CsSc(SH)4 [I-4, tetragonal] by G0W0 with the Bethe-Salpeter equation (from r2SCAN) → lowest direct exciton energy (G0W0+BSE) 4.53 eV, theoretical E_b of the optical-gap exciton 1.54 eV
BaAl2H8 [R-3m, rhombohedral] by G0W0 with the Bethe-Salpeter equation (from r2SCAN) → lowest direct exciton energy (G0W0+BSE) 5.99 eV, theoretical E_b of the optical-gap exciton 0.66 eV